r2SCAN+D3(BJ) gives CO2-III (at 6 gigapascals) a CBM effective mass of 1.17 m₀.
r2SCAN meta-GGA predicts that cubic Ba3WO6 in Fm-3m, No. 225 (at 10 gigapascals) has a CBM effective mass of 0.66 m₀.
SG4 predicts that monoclinic Ba2InGaO5 in Cm, No. 8 (biaxially strained by -0.5% in the (001) plane) has a CBM effective mass of 0.32 m₀.
r2SCAN+rVV10 predicts that BaSrTl4Te4 in P2/m has a CBM effective mass of 0.41 m₀.